DFT results

When CoSi2 (Fm-3m) is measured, the resistivity is 15 μΩ cm (single crystal, 298 K, high residual resistivity from defects). Calculations on fluorite-type CoSi2 (Fm-3m) with PBEsol yield a phonon-limited resistivity at 300 K of 9.1 μΩ cm.
With MACE-MPA-0 (machine-learned potential), we obtain for IrNi4Zn5 (P4/mmm, tetragonal) a bulk modulus of 150 GPa.
With PBEsol, we obtain for Nb2Co3Pd (C2, monoclinic) a density of 9.774 g/cm³, a mean distance to the nearest neighbour of 2.589 Å, a lattice constant a of 4.526 Å, a lattice constant b of 8.101 Å, a lattice constant c of 4.519 Å and a β of the conventional cell of 105.9 °.
With HSEsol, we obtain for MnCuSe2 (P-4m2, tetragonal) a computed band gap of 0.00 eV.
Calculations on TaAlCo4 (F-43m, cubic) (in the TaNiCo4 lattice) with LDA yield a density of states within about 0.2 eV of the Fermi level of 1.236 states/eV per atom.
With HSE06, we obtain for Ga2AlN2P (Imm2, orthorhombic) (+1.5% (100) biaxial strain) a lattice constant a of 3.361 Å, a lattice constant b of 10.28 Å, a lattice constant c of 4.861 Å, a density of 4.457 g/cm³, a mean distance to the nearest neighbour of 2.008 Å and a shortest distance from Ga to its first shell of neighbours of 1.985 Å.
With PBEsol, we obtain for Ti3Sn (Pm-3n, cubic) a formation energy of -0.35 eV per atom.
Calculations on MgSrAu2Zn2 (P-3m1, trigonal) with revTPSS yield a formation energy of -0.46 eV per atom.
Calculations on NaHgInBr6 (P312, trigonal) with PBEsol+D3(BJ) (remark: doubtful) yield a hole mass (harmonic mean over directions) of 1.515 m_e.
Calculations on Li3AuSe2 (R-3c, rhombohedral) with PBEsol+D3(BJ) yield a hole mass (harmonic mean over directions) of 0.556 m_e.
Calculations on RuNi2Zn3 (P4/mmm, tetragonal) with MACE-MPA-0 (machine-learned potential) yield a shear modulus (Hill average) of 43.95 GPa, a Young's modulus (Hill average) of 119.7 GPa, an elastic constant C11 of 156.1 GPa, an elastic constant C12 of 142.4 GPa, an elastic constant C13 of 132.8 GPa and an elastic constant C33 of 171.8 GPa.
Calculations on InSnBi (F-43m, cubic) with PET-OMAD-S (machine-learned potential) yield an elastic constant C11 of 41.76 GPa, an elastic constant C12 of 44.06 GPa and an elastic constant C44 of -2.60 GPa.